Calculated properties

holmium orthotantalate in C2/c, #15, magnesium substituting for holmium; r2SCAN with HSE06 band edges; number of unpaired non-4f electrons (q = 0) 1
RbTi₂Br₉ in P2/c, #13, terbium substituting for rubidium; r2SCAN+rVV10 with HSE06 band edges (remark: further charges may be stable); number of unpaired non-4f electrons (q = 0) 2